Calculated properties

| Crystal | Space group | Functional | Calculated band gap [eV] |
|---|---|---|---|
| HfSbSiSe6 | P-1 | r2SCAN+rVV10 | 0.81 |